Calculated properties

DFT (r2SCAN) gives N migration by the interstitial mechanism in TiSi2 [Fddd] (with a the shortest axis and c the longest, at the highest saddle for diffusion within the (001) plane, N next to 3 Si and 2 Ti) a nearest N–Si separation of 1.83 angstrom, a nearest N–Ti separation of 1.87 angstrom, a d(N–nearest ideal Si site) of 1.60 angstrom and a site-to-site distance d for the N jump of 1.70 angstrom.